K2O in P-3m1, trigonal by r2SCAN+rVV10 => crystallographic density Dx 2.19 g/cm3, cohesive energy 2.67 eV atom⁻¹ [expt.: K2O (Fm-3m): cohesive energy 2.7338 eV per atom (0 K); K2O (cubic, Fm-3m): density 2.32 g/cm³ (298 K)]